According to rev-vdW-DF2, an ordered monolayer of the phosphonic acid C10H6F17O3P (R-PO(OH)2 → RPO3* + H2, R = 1H,1H,2H,2H-perfluorodecyl) on bare Cu(100) substrate (3.16 molecules per nm², 1 per cell) (remark: this kind of calculation missed its lab check; such tilts were far too large) has a chain tilt angle from the surface normal of 43 °.